{"compound": "Rb2As3", "space_group": "Fmmm", "method": "r2SCAN+rVV10", "modulus of rigidity (G) [GPa]": 8, "Young's modulus of elasticity [GPa]": 20}
{"compound": "Mg2CaP2", "space_group": "P-3m1", "method": "r2SCAN+rVV10", "modulus of rigidity (G) [GPa]": 47, "Young's modulus of elasticity [GPa]": 112}
{"compound": "ZnV2C", "space_group": "P63/mmc", "method": "r2SCAN", "modulus of rigidity (G) [GPa]": 110, "Young's modulus of elasticity [GPa]": 273}
{"compound": "MgCaBaP2", "space_group": "Cmc21", "method": "r2SCAN+rVV10", "modulus of rigidity (G) [GPa]": 33, "Young's modulus of elasticity [GPa]": 80}
{"compound": "In4GeSe4", "space_group": "Pa-3", "method": "r2SCAN", "modulus of rigidity (G) [GPa]": 17, "Young's modulus of elasticity [GPa]": 43}
{"compound": "Pd5V4", "space_group": "I4/mmm", "method": "r2SCAN", "modulus of rigidity (G) [GPa]": 68, "Young's modulus of elasticity [GPa]": 179}
{"compound": "Cr2CoSe4", "space_group": "C2/m", "method": "r2SCAN", "modulus of rigidity (G) [GPa]": 42, "Young's modulus of elasticity [GPa]": 103}
{"compound": "CsCl-type CdCa", "method": "r2SCAN", "modulus of rigidity (G) [GPa]": 22, "Young's modulus of elasticity [GPa]": 54}
{"compound": "KTaWO6", "space_group": "Ima2", "method": "r2SCAN", "modulus of rigidity (G) [GPa]": 54, "Young's modulus of elasticity [GPa]": 135}
{"compound": "CrBaF5", "space_group": "P212121", "method": "r2SCAN", "modulus of rigidity (G) [GPa]": 26, "Young's modulus of elasticity [GPa]": 67}
{"compound": "TiNiF6", "space_group": "R-3", "method": "r2SCAN+U", "modulus of rigidity (G) [GPa]": 34, "Young's modulus of elasticity [GPa]": 68}
{"compound": "SnZrSe4", "space_group": "Imm2", "method": "r2SCAN+rVV10", "modulus of rigidity (G) [GPa]": 15, "Young's modulus of elasticity [GPa]": 38}